Simulation summary

Within LAK on r2SCAN geometries, an O atom (bonded to 2 In and 2 Zn; 3.65 Å from the defect) at an O vacancy with one H 3.7 Å away (charge -1; as H on metal; the missing O was bonded to 4 Zn; the metals nearest to the vacant site are Zn at 1.3 Å, Zn at 1.7 Å, Zn at 1.7 Å, Zn at 2.8 Å and In at 3.3 Å) in a-InZnO (In:Zn = 1:3) (remark: such values missed their lab check; a learned potential made the glass; it may ionize in a larger cell; metals trap two of the electrons, and in HSE06 such forms are almost never as stable as charge +1; includes a lasting rearrangement of the glass) is found to have a ¹⁷O NMR quadrupolar coupling parameter C_Q of -1.60 MHz.